DFT results

[r²SCAN+rVV10] Na5Ir8B8 [I4/mmm]: formation energy = -0.2 eV per atom